Calculated properties

1. W₂SSe₃ (space group No. 156): vdW-DF-C09 atomic volume 19 Å3/atom
2. InGaPSb (space group No. 25), +1.6% biaxial strain in the (010) plane: PET-MAD-S 1.6 (machine-learned potential) lowest optical phonon frequency at Γ (imaginary shown as negative) 65.28 1/cm
3. ZrSnSe₄ (space group No. 82): LDA effective mass of electrons 0.68 m0
4. Zn₄Te₂SSe (space group No. 5), C2 order: PBEsol density ρ 5.407 g/cc, mean nearest-neighbour distance 2.444 Å, lattice constant a 11.58 Å, lattice constant b 11.52 Å, c-axis length 9.137 Å, lattice angle β of the conventional cell 108.5 deg
5. Pb₄Ge₃Sn (space group No. 156): PBE electronic DOS in a window of about ±0.2 eV centered on the Fermi energy 0.279 states/eV per atom
6. Mg₂TaSb₃O₁₂ (space group No. 35): r2SCAN compression modulus 188 GPa
7. Rb₂Au₂Ti₂PN₃ (space group No. 42): PBEsol (remark: doubtful) E_f -0.5 eV/atom
8. ZrCl₄ (space group No. 13), -1.2% biaxial strain in the (010) plane: PET-MAD-S 1.6+D3(BJ) (machine-learned potential) ΔE vs. the undeformed cell 0.863 meV atom⁻¹, avg. in-plane stress (+ = tension) -0.416 GPa
9. Cd₃S₂Se (space group No. 156), +1% uniaxial strain along [0001]: PBEsol lattice constant a 4.170 Å, c-axis length 20.72 Å, density ρ 5.112 g/cc, mean nearest-neighbour distance 2.554 Å, smallest first-neighbour distance of selenium 2.610 Å, longest Se bond length in the first coordination shell 2.642 Å
10. ZrWO5 (space group Pmn21), +3.6% biaxial strain in the (010) plane, other dimensions held: vdW-DF-cx directionally averaged hole effective mass (harmonic mean) 2.850 m0
11. LiAuGa₂ (space group No. 225), on the lattice of LiIrGa2: PBEsol electronic DOS in a window of about ±0.2 eV centered on the Fermi energy 0.211 states/eV per atom, mean Fermi velocity ⟨vF⟩ 10.79 10⁵ m/s, Voigt–Reuss–Hill shear modulus 24.82 GPa, E_Hill 70.80 GPa, C11 163.9 GPa, C12 158.1 GPa
12. PbTiO₃ (space group No. 160), on the lattice of BaTiO3: GW (G0W0@PBE) computed VBM–CBM gap 4.1 eV
13. NaPb₂O₆I (space group No. 225): SevenNet-0 (machine-learned potential) E_f -1.0 eV/atom
14. Pt₃Ga₂Sb₂ (space group No. 12): PBE electronic DOS in a window of about ±0.2 eV centered on the Fermi energy 0.361 states/eV per atom
15. NbWSe₄ (space group No. 187): LDA atomic volume 20 Å3/atom
16. MnBr₂, two-dimensional structure, +1% biaxial strain in its plane: r2SCAN0 electron affinity (EA) 2.4 eV
17. SrCaTiSnO₆ (space group No. 99): SevenNet-l3i5+D3(BJ) (machine-learned potential) lowest optical phonon frequency at Γ (imaginary shown as negative) -124.7 1/cm
18. 2H-WSe₂ (space group No. 194), +1% biaxial strain in the (0001) plane, other dimensions held: HSE06@PBE computed VBM–CBM gap 1.3 eV [expt.: unstrained WSe2 (P63/mmc): band gap = 1.2 eV (indirect)]
19. dhcp Al (space group P63/mmc), +1.5% shear strain between [1-100] and [11-20]: PET-MAD-S 1.6 (machine-learned potential) lowest optical phonon frequency at Γ (imaginary shown as negative) 86.16 1/cm
20. cubic RbPbI₃ (space group No. 221): PBE C44 2.95 GPa, ν (Hill average) 0.318, longitudinal sound velocity vl (polycrystalline) 2.318 km s⁻¹, polycrystalline shear wave velocity 1.199 km s⁻¹, ΘD (elastic) 106.9 K
21. KNbS₃ (space group No. 160): r2SCAN effective mass of electrons 0.46 m0
22. WVS3Se (space group P3m1), +1% uniaxial strain along [11-20]: PBE+D3(BJ) lattice constant a 3.180 Å, c-axis length 12.09 Å, density ρ 6.394 g/cc, mean nearest-neighbour distance 2.391 Å, smallest first-neighbour distance of sulfur 2.322 Å, longest S bond length in the first coordination shell 2.418 Å
23. Sn₃ZnO₄ (space group No. 65): PBEsol E_f -0.9 eV/atom
24. Y6ZnInC2 (space group P4/mmm): MACE-MPA-0 (machine-learned potential) (remark: without LO-TO splitting) highest phonon wavenumber at q = 0 (without LO–TO splitting) 442 1/cm